{"formula": "Hf2Zr4CN5", "sg": "#47", "case": "arsenic incorporated on the nitrogen sublattice (site 1 of 3), 1 out of 20", "xc": "DFT-r2SCAN", "lattice parameter along the a axis [Å]": 3.275, "cell parameter along the b axis [Å]": 4.620, "unit cell dimension c [Å]": 9.844, "mean distance between the dopant and its 6 nearest neighbours [Å]": 2.499, "lattice volume change on a per-atom basis [%]": 2.772}